DFT results

With DFT-r2SCAN, we obtain for trigonal TaIn5La3O14 (space group P321, No. 150) a formation enthalpy of -2.51 eV atom⁻¹.

With DFT-r2SCAN, we obtain for orthorhombic Cu2NaO2 (space group Pnma, No. 62) a mean atomic volume of 11.8 Å3/atom.